Simulation summary

| Crystal | Case | Theory | Remark | Net Co growth per cycle (100 °C) [atoms/nm²] | Net Si growth per cycle (100 °C) [atoms/nm²] |
|---|---|---|---|---|---|
| CoSi2 thermal ALD (Co(Me-amd)2/purge/SiH4/purge) on the Si-terminated (111) surface of CoSi2 | doses: 10 Pa for 2 s then 100 Pa for 10 s, with 5 s purges, Me-amd: N,N'-dimethylacetamidinate | a mean-field microkinetic model on r2SCAN+rVV10//rev-vdW-DF2 (worse than guessing on published processes) | this model missed its lab check; growth from the precursor alone may be false; the precursor already loosens a ligand as it lands; the model has no sink for the precursor's carbon, so any that stays limits growth; the precursor may be bound too weakly, as this method favours another spin; self-limited growth, off the film's composition, with solid C favoured | 0.41 | 0.41 |